Simulation summary

Np<sub>2</sub>Rh<sub>2</sub>In (100) surface (space group P4/mbm, #127), film thickness 7.5 Å by DFT-PBEsol → average nearest-neighbor distance 2.715 Å, film thickness measured between the outermost atomic centers 5.947 Å, shortest interatomic distance 2.675 Å
Tl<sub>2</sub>Pb<sub>2</sub>Se<sub>3</sub> (110) surface (space group C2/m, #12), film thickness 8.2 Å by DFT-HSE06 → average nearest-neighbor distance 2.826 Å, film thickness measured between the outermost atomic centers 6.790 Å, shortest interatomic distance 2.719 Å
Co<sub>2</sub>N, (100) thin film, thickness ~8 Å, Zn replacing the outermost Co atoms by DFT-PBEsol → average nearest-neighbor distance 1.913 Å, distance between the outermost atomic planes 8.063 Å, distance from a substituent to the closest unsubstituted atom of the slab 2.174 Å
Ca<sub>5</sub>ZnPb<sub>3</sub> (11-20) surface (space group P6<sub>3</sub>/mcm, #193), film thickness 9.4 Å by DFT-r2SCAN → average nearest-neighbor distance 3.101 Å, film thickness measured between the outermost atomic centers 8.988 Å, shortest interatomic distance 2.501 Å